Q: What does r2SCAN + a Boltzmann size-effect model give for B2 ScAg ((001) top surface, current along [100], single crystal with fully diffuse surfaces) (remark: not checked against measurements; its bulk resistivity comes from a calculation that missed its lab check)?
A: The 295 K resistivity of a square nanowire, 5 nm × 5 nm cross-section is 29.7 uOhm cm, the 295 K resistivity of a square nanowire, 10 nm × 10 nm cross-section is 24.4 uOhm cm and the 295 K resistivity of a square nanowire, 20 nm × 20 nm cross-section is 21.7 uOhm cm.

Task: estimate the r2SCAN + a Boltzmann size-effect model result for Cu₃Sn (space group P6₃/mmc, No. 194) ((0001) top surface, current along [11-20], single crystal with fully diffuse surfaces) (remark: not checked against measurements; its bulk resistivity comes from a calculation that missed its lab check).
Answer: 295 K resistivity of a square nanowire, 5 nm × 5 nm cross-section 23.0 uOhm cm, 295 K resistivity of a square nanowire, 10 nm × 10 nm cross-section 15.5 uOhm cm and 295 K resistivity of a square nanowire, 20 nm × 20 nm cross-section 11.6 uOhm cm

Task: estimate the r2SCAN + a Boltzmann size-effect model result for ScPd (space group Pm-3m) ((111) top surface, current in that plane and perpendicular to [10-1], single crystal with fully diffuse surfaces) (remark: not checked against measurements; its bulk resistivity comes from a calculation that missed its lab check).
Answer: 295 K resistivity of a square nanowire, 5 nm × 5 nm cross-section 27.5 uOhm cm, 295 K resistivity of a square nanowire, 10 nm × 10 nm cross-section 18.4 uOhm cm and 295 K resistivity of a square nanowire, 20 nm × 20 nm cross-section 14.1 uOhm cm

Task: estimate the r2SCAN + spin-orbit coupling + a Boltzmann size-effect model result for L12 ZrIr₃ (averaged over orientations, single crystal with fully diffuse surfaces) (remark: not checked against measurements; its bulk resistivity comes from a calculation that missed its lab check).
Answer: 295 K resistivity of a square nanowire, 5 nm × 5 nm cross-section 29.6 uOhm cm, 295 K resistivity of a square nanowire, 10 nm × 10 nm cross-section 20.7 uOhm cm, 295 K resistivity of a square nanowire, 20 nm × 20 nm cross-section 16.1 uOhm cm and 295 K resistivity of a square nanowire, 50 nm × 50 nm cross-section 13.3 uOhm cm